DFT results

compound; symmetry; system; method; remark; result
non-crystalline In-Zn oxide of metal composition In:Zn = 1:5; -; "H atom (of a hydroxyl; nearest O at 1.011 and 1.63 Å; its O has Zn at 1.95 Å (which has 4 O), Zn at 2.07 Å (4 O), Zn at 2.17 Å (4 O)) at interstitial H (charge +1; as a hydroxyl; nearest metals Zn at 2.3 Å, Zn at 2.4 Å, Zn at 2.8 Å, Zn at 2.8 Å and Zn at 2.8 Å)"; LAK on r²SCAN geometries; "such values missed their lab check, which had only other elements; a learned potential made the glass"; "C_Q(²H) 0.167 MHz; η_Q 0.10"
vitreous InGaZnO4; -; reaction Zn-O + H2 → Zn-H + H-O of one molecule with one Zn-O bond, for one 1.97 Å Zn–O bond chosen for a low-energy transition state, attacked Zn bonded to 4 O, leaving O bonded to 2 Zn and 2 In at 84°, 113° and 166° to that bond; PBE0-D3(BJ) on r²SCAN+rVV10 geometries; "the same calculation in r2SCAN+rVV10 missed its lab check on reaction energies; a learned potential made the glass; other bonds change too; the search is unsure in glasses with a metal; reducing the cations instead may be far more favourable"; energy of the product minus that of the free molecule plus the empty glass 0.30 eV
4H-SiC; -; pair made of a vanadium substitutional on Si and a Ge substitutional on Si, 4H polytype, charge 0, spin 1/2, on the hexagonal site of Si and the quasi-cubic site of Si, about Cs symmetry, nucleus: Si with 4 C at 1.86 to 1.89 Å, 3.09 Å from the atom with the most spin, mean of 2 alike; DD-PBE0 on HSE06 geometries; the isotropic part lacks core polarization; "isotropic HFCC of ²⁹Si -26.0 MHz; silicon-29 dipolar hyperfine coupling constant (A∥ − A_iso)/2 -1.48 MHz"
Ti_i in amorphous AlN; -; most stable site in each amorphous cell, cell-averaged; DD-PBE0 on r²SCAN geometries; "not checked against measurements; a learned potential made the glass; an electronic state is unsure"; "(+2/+1) double donor level above the valence band 1.98 eV; (+1/0) donor level above the valence band 3.02 eV"
fluorosilicate glass (SiOF) with 7% F (modelled as Si36F8O68); -; reaction Si-F + H2S → Si-SH + HF of one molecule with one Si-F bond, at one 1.58 Å bond picked for a low transition state and for a low product, with the attacked Si bonded to 1 F and 3 O, and the leaving F to 1 Si; r²SCAN+rVV10; "this method missed its lab check on reaction energies; the glass is a bond-switching model"; overall reaction energy from the separated molecule and glass to the reacted glass and gaseous by-product (negative if exothermic) 0.79 eV
zincblende InAs; -; Gd substitutional on In (Gd_In), zero net charge; PBEsol; -; Gd–As interatomic distance (4 closest As neighbours) 2.76 Å
wurtzite AlN; P63mc, No. 186; Pt substitutional on Al (Pt_Al), charge +1, spin 1, about C3v symmetry, nucleus: N with 4 Al at 1.87 to 1.90 Å, 4.79 Å from the atom with the most spin, mean of 6 alike; HSE06; -; "isotropic ¹⁴N hfcc 1.19 MHz; axial part b of the ¹⁴N hyperfine interaction (A∥ = a_iso + 2b) 0.50 MHz; ¹⁴N NQCC -0.13 MHz; quadrupolar asymmetry parameter η_Q 0.33; spin density integrated over the atom's Voronoi cell 0.016 electrons; integrated s spin density inside the atomic PAW sphere 0.001 electrons"
Ge-I; -; Mg on a lattice site (Mg_Ge), at the measured lattice, charge -1, spin 1/2, about Cs symmetry, nucleus: Ge with 4 Ge at 2.42 to 2.45 Å, 2.42 Å from the atom with the most spin; r²SCAN on HSE06 geometries; "not fully relaxed; probably depends on the cell's size; sensitive to the k-mesh"; spin density integrated over the atom's Voronoi cell 0.010 electrons
HfO2 (monoclinic, (001) orientation) on SiO2 (amorphous); -; "Si atom (bonded to 4 O at 1.61 to 1.63 Å; 2.3 Å from the defect's centre; 4.2 Å into the amorphous SiO2 from the interface) at an O vacancy (charge +2; 6.2 Å into the amorphous SiO2 from the interface) in a stack"; HSE06; "one small model of the interface; includes a wider rearrangement of the stack; not converged with the cell's size"; ground-state IAO charge of Si 1.85 e
the reaction Ru(dmpd)2* → Ru(CH3C(CH)CHC(CH2)CH3)(dmpd)* + H* on Ru(10-15) precovered with 5.9 NH per nm²; -; 1.69 nm² cell, dmpd: 2,4-dimethylpentadienyl; rev-vdW-DF2; "this method missed its lab check on clean surfaces' barriers; the layer rearranges into a higher form than its reference, and a lower one may exist; the search may have missed a lower arrangement of the layer"; "activation energy from the adsorbed reactant 0.28 eV; transition-state energy referenced to the vapour-phase reactant -1.46 eV"
zincblende GaP; -; vacancy–N complex (V_P–N_P), charge +3, Cs symmetry, local vibrational mode: the 2nd highest of 3; r²SCAN; -; harmonic ¹⁴N → ¹⁵N isotope shift for the defect N atom -14.4 1/cm
monoclinic HfO2; -; Os substitutional on Hf (Os_Hf), charge +1, spin 3/2, about C1 symmetry, nucleus: Hf with 7 O at 2.03 to 2.33 Å, 3.37 Å from the atom with the most spin; PBEsol on HSE06 geometries; "hardly checked against measurements for such a metal; the isotropic part lacks core polarization"; "isotropic hyperfine coupling constant of ¹⁷⁷Hf 9.05 MHz; dipolar ¹⁷⁷Hf hyperfine coupling constant T (A∥ = a_iso + 2T) 0.61 MHz"